cesium oxotetrafluorovanadate(V) (CsVOF4) (Pnma)
functional: HSE
computed band-gap energy: 5.51 eV

Na2PmYTe4 (P2/m)
functional: HSE
remark: 4f levels left out
computed band-gap energy: 1.75 eV

Rb3Tl(SeO4)2 (P-3m1)
functional: HSE
computed band-gap energy: 4.83 eV

Li3GaAs2 (Ibam)
functional: HSE
computed band-gap energy: 0.60 eV